Simulation summary

Formula	Symmetry	Case	Theory	PBEsol+U+V band gap [eV]
Cs2MnCl5	P4/mmm	element: Mn	PBEsol+U+V (U and V by linear response)	0.98